Computed values

When orthorhombic La2Au (No. 62) is calculated with r2SCAN+rVV10, the centre of the filled Au d states is -5.01 eV.